Calculated properties

We ran HSE06+D3 on C3H12GaN (No. 160) (remark: without LO-TO splitting) and found that its highest Γ-point phonon frequency is 3151 1/cm.